{"compound": "C16H24AgKN4O12", "space_group": "I4/m", "system": "electrons", "method": "HSE06 with spin–orbit coupling", "remark": "The electrons are so heavy that they may hop rather than move in bands, which the calculation assumes", "Seebeck coefficient (1e+21 cm⁻³ doping, 600 K) [μV K⁻¹]": -88}
{"compound": "BaAl2GeS6", "space_group": "#1", "method": "DFT-r2SCAN", "root mean square displacement (RMSD) of Ge along the crystallographic a axis at 298 K [angstrom]": 0.093, "root-mean-square displacement of germanium atoms along b at 298 K [angstrom]": 0.096, "rms displacement of Ge along c at 298 K [angstrom]": 0.102, "root mean square displacement (RMSD) of S along the crystallographic a axis at 298 K [angstrom]": 0.112, "root-mean-square displacement of sulfur atoms along b at 298 K [angstrom]": 0.109, "rms displacement of S along c at 298 K [angstrom]": 0.109}
{"compound": "Ba3CoC4", "space_group": "C2/m", "method": "DFT-r2SCAN", "mean spins by Hirshfeld partitioning (Co) [μB]": 0.86}
{"compound": "V2Pt", "space_group": "#69", "method": "DFT-r2SCAN", "remark": "The state that began with all its spins parallel has moments of quite other sizes, and lies 0.67 meV per spin above this order in r2SCAN, which is far less than in the model. So its spins don't follow the model, and none of these values can be relied on", "paramagnetic Curie temperature θ_p [K]": -217}
{"compound": "La3Pt2Zn9", "space_group": "#71", "method": "DFT-r2SCAN", "EFG tensor eigenvalue V_zz for Pt [×10²¹ V/m²]": 26.9, "(V_xx − V_yy)/V_zz at the Pt site": 0.74}
{"compound": "amorphous Ca0.7Sc0.3O1.15 on 4H-SiC", "method": "DFT-r2SCAN", "remark": "a learned potential made the glass", "density of the insulating layer [g cm⁻³]": 3.131, "ion-clamped dielectric constant of the insulator": 3.486}
{"compound": "C8H5F", "space_group": "#4", "method": "r2SCAN+rVV10", "mean Bader charge on hydrogen atoms [e]": 0.09}
{"compound": "Ta2WFe", "space_group": "#225", "method": "DFT-r2SCAN", "mean spins by Hirshfeld partitioning (Fe) [μB]": 1.60}